Cs3MoO3H3 (space group R3), +2% uniaxial strain along [1-100], other dimensions held / WC / electron effective mass: 1.05 m₀
C14H8S2 (space group No. 14), at 8 GPa / rVV10 (remark: doubtful: the cell isn't fully relaxed) / electron effective mass: 1.15 m₀
Na2BaPb2Te4 (space group No. 12) / AM05 / electron effective mass: 0.16 m₀
CuGaCl4 (space group No. 2) / rev-vdW-DF2 / electron effective mass: 0.45 m₀
2H-LiTaS2 (space group P63/mmc), -0.5% uniaxial strain along [1-100] / r2SCAN (remark: doubtful) / electron effective mass: 0.50 m₀
MgCd3Zn6S10 (space group No. 6) / r2SCAN / electron effective mass: 0.19 m₀
Rb4ZrTiAs4 (space group No. 23) / LDA / electron effective mass: 1.34 m₀
NaAgTlAlS4 (space group No. 82) / PBEsol / electron effective mass: 0.24 m₀
LaYSn2Sb2O12 (space group No. 157) / TM / electron effective mass: 0.48 m₀
Cd2Be3S3Se2 (space group Imm2) / PBEsol / electron effective mass: 0.21 m₀
Zn6Hg2S6TeSe (space group No. 44), (001)-plane biaxial strain: +1.6%, cell clamped out of plane / r2SCAN / electron effective mass: 0.13 m₀
C24H56BiI9N4 (space group No. 2), +3% [010] uniaxial strain, lateral dimensions fixed / r²SCAN+SOC / electron effective mass: 3.71 m₀
BSe (space group R-3m), at 3 GPa / HSE06+D3 / electron effective mass: 0.32 m₀
Mg6GeO8 (space group Fm-3m) / LDA / electron effective mass: 0.36 m₀
chlorine (space group No. 61), at 8 GPa / LDA / electron effective mass: 0.58 m₀
orthorhombic barium titanium oxide / WC / electron effective mass: 0.70 m₀; vs experiment: BaTiO3 (P4mm): electron mass 6.5 m_e (n-type)
Ga2BPAs2 (space group Imm2), +1% biaxial strain in the (001) plane / PBEsol (remark: doubtful: the gap is so narrow that the bands may be inverted) / electron effective mass: 0.32 m₀
CaPbSeO6 (space group P312) / PBEsol / electron effective mass: 0.38 m₀
LiH4PCO3 (space group No. 14), -1.2% [010] uniaxial strain / HSE06+D3(BJ) / electron effective mass: 0.62 m₀
BaCaCdAs2 (space group No. 36) / BLYP / electron effective mass: 0.12 m₀
LiCd2InSe4 (space group No. 121) / HSE06 / electron effective mass: 0.17 m₀
cesium manganese tribromide (space group No. 194) / HISS (remark: not the ground state) / electron effective mass: 0.99 m₀
Na2PdS2 (space group No. 36) / OFR2 / electron effective mass: 0.71 m₀
Cs2PdF6 (space group No. 225) / r2SCAN / electron effective mass: 3.28 m₀